Calculated properties

Compound, Symmetry, Case, Functional, Remark, net spin magnetization integrated over the cell [μB], Largest local spin magnetic moment μ_spin [μB]
PtCs2P2, Cmcm, "neutral Cs monovacancy (14-fold site), supercell size: 30 atoms", r²SCAN, "doubtful: the moment doesn't fit the electron count, so bands are partly filled on this k-mesh", 0.500, 0.082